First-principles data

Ta2FeCu (P4/mmm, no. 123), using the Hf2FeCu cell parameters by DFT (PBEsol) -> density of states within about 0.2 eV of the Fermi level 0.809 states/eV per atom, spin polarisation near the Fermi level 37.73 %, shear modulus (Hill average) 31.65 GPa, Young's modulus (Hill average) 88.34 GPa, elastic constant C11 194.1 GPa, elastic constant C12 106.4 GPa
W2Co3Ag3 (Amm2) by MS2 -> density of states within about 0.2 eV of the Fermi level 0.981 states/eV per atom
rock-salt GaP (Fm-3m) by r2SCAN meta-GGA -> density of states within about 0.2 eV of the Fermi level 0.515 states/eV per atom, mean Fermi velocity 8.128 10⁵ m/s
HfNbC2 (P4/mmm, no. 123) by r2SCAN meta-GGA -> density of states within about 0.2 eV of the Fermi level 0.281 states/eV per atom, mean Fermi velocity 7.560 10⁵ m/s
NiTaNb2W4 (C2/m, no. 12), -3% (001) biaxial strain by WC -> density of states within about 0.2 eV of the Fermi level 0.772 states/eV per atom
TaRh3 (I4/mmm, no. 139) by DFT (PBEsol) -> density of states within about 0.2 eV of the Fermi level 0.723 states/eV per atom, shear modulus (Hill average) 156.2 GPa, Young's modulus (Hill average) 397.1 GPa, elastic constant C11 430.3 GPa, elastic constant C12 223.1 GPa, elastic constant C13 212.4 GPa
Ru3As (Pm-3n, no. 223), using the Fe3As cell parameters by r2SCAN meta-GGA -> density of states within about 0.2 eV of the Fermi level 1.203 states/eV per atom
ThCr2Si2-type BaRh2As2 (I4/mmm, no. 139), +2% strain applied along the [001] axis by r2SCAN meta-GGA -> density of states within about 0.2 eV of the Fermi level 0.630 states/eV per atom, energy relative to the unstrained cell 1.595 meV/atom, uniaxial stress, positive in tension 1.465 GPa